| compound | space group | case | method | calculated bandgap energy [eV] |
|---|---|---|---|---|
| Co$_{2}$PtNi$_{3}$ | P3m1 | (0001)-plane biaxial strain: -2.4% | r²SCAN | 0.00 |
| GeSiC$_{2}$ | P3m1 | - | DFT-LDA | 0.00 |